formula  space group  case  functional  result
(0001)-oriented rhombohedral Al2Li3 surface  R-3m  slab thickness = 4.7 Å  DFT (PBE)  work function 2.78 eV
In2SiGeO7  Cm  -  DFT (PBE)  mean electron effective mass 0.30 m_e
monoclinic KH2OBr3  Pc  -  DFT (PBEsol)  formation energy -1.08 eV/atom
beta-InSe  -  -  PBE+D3(BJ)  volume 29.5 Å³/atom